Calculated properties

With ωB97M-V//ωB97X-D3(BJ), we obtain for gaseous AlH2(PH3) (name: dihydrido(phosphine)aluminium) an Al 3p character of the added electron's orbital in the geometry-optimised anion of 54 %, an Al 3s character of the added electron's orbital in the geometry-optimised anion of 26 %, a H 1s character of the added electron's orbital in the geometry-optimised anion of 12 %, a fraction of the excess-electron orbital not spanned by the occupied free-atom shells at the anion equilibrium geometry of 4 % and a root-mean-square orbital radius r_rms of the excess electron (relaxed anion) of 2.2 angstrom.
Calculations on polar orthorhombic (Pca21) ZrO2 with La on 6.25% of the cation sites and compensating vacancies on 1.56% of the O sites ((001) film at 0% biaxial strain, one quasi-random Zr30La2O63 cell, single domain, axis 1 the long one and 3 along the polarization as counted from fluorite) with r2SCAN+rVV10 (remark: not checked against measurements) yield a C11 of 340 GPa, a C22 of 352 GPa, a C33 of 352 GPa, a C23 of 120 GPa, a C13 of 106 GPa and a C12 of 133 GPa.
Calculations on H2 adsorbed on H-terminated Ru(0001) with one H atom in every fcc hollow (slab cell with a surface area of 1.01 nm²) with r2SCAN+rVV10 yield a shortest distance from the molecule's H to the surface's Ru of 3.38 angstrom and an adsorbate net charge from Bader analysis of -0.01 e.
With rev-vdW-DF2, we obtain for the reaction MoO(OH)* → MoO2* + H* on Mo/N-terminated β-Mo2N(001) a TS O···H distance (bond cleavage) of 1.34 angstrom, a rigid-slab imaginary frequency at the first-order saddle point, given as a positive number of 1313 cm-1, a transition-state net Bader charge of the adsorbate of -0.62 e and a ZPE correction to the forward barrier of -0.13 eV.
With r2SCAN meta-GGA, we obtain for an O atom (bonded to 1 In, 2 Ga and 1 Zn; 2.62 Å from the defect) at interstitial H (charge -1; as H on metal; nearest metals Ga at 1.6 Å, Zn at 1.8 Å, Zn at 2.5 Å, Ga at 2.6 Å and Zn at 2.7 Å) in melt-quenched amorphous InGaZnO4 (quench rate 3 K/ps) (remark: not checked against measurements; a learned potential made the glass; usually not the lowest form at this charge; without the cell's charged background, about 0.2 eV higher per unit of positive charge; with the core hole its sign may differ) an initial-state contribution to the O 1s binding energy shift from the average over O atoms in the defect-free film of 0.05 eV and a ΔE_B(O 1s, initial state) with respect to the same site in the defect-free cell of 0.08 eV.
With RPBE//rev-vdW-DF2, we obtain for SiH3CH2CHCH2(ads) → SiH2CH2CHCH2(ads) + H(ads) on CoSi(100) with mixed Co/Si termination (remark: not checked against measurements) an energy of reaction with all species adsorbed separately of -0.36 eV.
Calculations on a C dangling bond (backed by three Si) with added F (charge -2; 0.1 Å into the 4H-SiC from the interface at the C face (000-1) of 4H-SiC; nearest its centre are C at 0.7 Å, F at 0.7 Å and Si at 2.2 Å) in a stack of SiO2/4H-SiC (polar faces, model 3) with PBEsol on HSE06 geometries (remark: atoms' shifts narrowly missed their lab check; one small model of the interface) yield a defect-induced initial-state ΔE_B(C 1s) for one atom at a distance of 0.7 Å from the defect center of 0.75 eV, a defect-induced initial-state Si 2p binding-energy shift for one atom 2.2 Å from the defect center (lower-valued of 2 site types at that distance) of -1.38 eV, a mean initial-state Si 2p core-level shift (CLS) in binding energy due to the defect for 2 atoms at 2.2 Å from its centre (higher in value of 2 inequivalent sets there) of -0.82 eV, a defect-induced initial-state ΔE_B(O 1s) for one atom at a distance of 3.0 Å from the defect center of -1.21 eV, a defect-induced initial-state C 1s binding-energy shift for one atom 3.1 Å from the defect center (lower-valued of 2 site types at that distance) of -3.71 eV and a change in C 1s binding energy on introducing the defect (initial-state model, single atom, higher in value of 2 kinds of site 3.1 Å from the defect centre) of -0.82 eV.
Calculations on MgCp2 adsorbed on a free monolayer of MoS2 (non-dissociative adsorption, θ = 0.72 nm⁻²) with r2SCAN+rVV10 yield a deformation energy of the substrate of 0.00 eV, an adsorbate distortion energy of 0.00 eV, an interaction energy between the deformed adsorbate and the deformed surface of -0.52 eV and a dispersion component of the adsorption energy from the nonlocal correlation functional of -0.36 eV.
Calculations on polar o-ZrO2 with 9.38% of the cations replaced by Be and 4.69% of the O sites left vacant as compensation (fully relaxed Zr29Be3O61 supercell, one special quasi-random structure) with DFT-LDA (remark: not checked against measurements; the polar phase is strongly distorted; a more distorted form of the stress-free polar phase is lower) yield a mean optical dielectric constant of 5.19.
Calculations on a C atom (bonded to 2 H and 2 C) of intact adsorbed Si(nPr)(OMe)3 on dried amorphous SiO2 surface with strained, exposed Si and a free OH density of 1.4 nm⁻² (areal coverage of 0.69 per square nanometer) with r2SCAN ΔSCF on r2SCAN+rVV10 geometries (remark: not checked against measurements; one small patch, and a learned potential made the glass; the surface is metastable, as it has a lower form) yield a core-level C 1s binding-energy shift (relative to C bonded to 2 H and 2 C in gaseous Si(nPr)(OMe)3) of 0.71 eV, an initial-state part of the C 1s shift (relative to C bonded to 2 H and 2 C in gaseous Si(nPr)(OMe)3) of 1.38 eV and a final-state (screening) part of the C 1s shift (relative to C bonded to 2 H and 2 C in gaseous Si(nPr)(OMe)3) of -0.67 eV.
Calculations on V_Mg-mediated Ti_Mg diffusion in MgO (Fm-3m, cubic) (path: the lowest for long-range travel, charge 0) with r2SCAN meta-GGA (remark: not checked against measurements) yield a migration barrier of 3.13 eV, a ΔV_m (> 0 if the migration barrier rises under compression) of 8.2 Å^3, a lowest slope of migration energy vs. tensile biaxial strain in the (001) plane among hop orientations of -163 meV/%, a biaxial strain sensitivity of the activation energy for migration, (001) plane, tension positive, signed maximum over orientations of -96 meV/%, a smallest signed change in migration barrier per unit tensile strain over all orientations, uniaxial stress along [110] of -164 meV/% and a highest change in migration barrier per unit tensile strain over all orientations, uniaxial stress along [110] of 9 meV/%.
Calculations on the reaction Ti(N(CH3)2)2(Cp)* → Ti(N(CH3)2)(Cp)* + N(CH3)2* on N/Ti-terminated TiN(100) with RPBE//rev-vdW-DF2 (remark: this method puts whole depositions too far uphill) yield an energy of reaction with all species adsorbed separately of 0.03 eV.
With r2SCAN meta-GGA, we obtain for an O atom (bonded to 2 Ga and 1 Zn; 3.67 Å from the defect) at an O vacancy holding one H (charge -1; as H on metal; the missing O was bonded to 1 In, 2 Ga and 1 Zn; nearest metals Ga at 1.8 Å, In at 2.0 Å, In at 2.2 Å, Zn at 2.5 Å and In at 3.2 Å) in a-InGaZnO (In:Ga:Zn = 1:2:1) (remark: not checked against measurements; a learned potential made the glass; the structure isn't a minimum in HSE06; metals trap two of the electrons, and in HSE06 such forms are almost never as stable as charge +1; without the cell's charged background, about 0.2 eV higher per unit of positive charge; with the core hole its sign may differ) an initial-state contribution to the O 1s binding energy shift from the average over O atoms in the defect-free film of -0.44 eV and a ΔE_B(O 1s, initial state) with respect to the same site in the defect-free cell of -0.27 eV.
Calculations on the gas-phase dissociative ionization e⁻ + MoMe(CO)3 → MoMe(CO)2 + CO⁺ + 2 e⁻ with B2GP-PLYP-D3(BJ)//ωB97X-D3(BJ) (remark: not checked against measurements) yield a thermodynamic threshold energy at 0 K of 15.76 eV.
Calculations on PH3 adsorbed on Si(111), with one Cl on each top Si atom (coverage 0.87 per nm², intact) with rev-vdW-DF2//r2SCAN+rVV10 (remark: not checked against measurements) yield an E_slab+ads − E_slab − E_ads,free of -0.13 eV.
With LC-ωPBE-D3(BJ)/SMD//B3LYP-D4, we obtain for the aqueous reaction CH3C(O)OOH + H14OSi9 (SMILES O[Si]12[SiH2][SiH]3[SiH2][SiH]([SiH2][SiH]1[SiH2]3)[SiH2]2) → CH3COOH + H14O2Si9 (SMILES O[Si]12O[SiH2][SiH]3[SiH2][SiH]([SiH2][SiH]1[SiH2]3)[SiH2]2) (undissociated molecules at 1 mol/L in pure water, no explicit solvent) (remark: checked against only a few measurements) a change in Gibbs energy on reaction at 25 °C of -503.2 kJ mol⁻¹.